{"formula": "Cu-Ni compound CuNi", "sg": "#51", "xc": "r2SCAN", "bulk elastic modulus [GPa]": 194}
{"formula": "AuInS2", "sg": "P42/m", "xc": "PET-OMat-S (machine-learned potential)", "bulk elastic modulus [GPa]": 6}
{"formula": "V-Pd-Cu compound V2PdCu", "sg": "#123", "xc": "HSEsol", "bulk elastic modulus [GPa]": 217}
{"formula": "Cr-Co-Sn compound CrCo12Sn3", "sg": "#123", "xc": "SevenNet-l3i5 (machine-learned potential)", "bulk elastic modulus [GPa]": 155}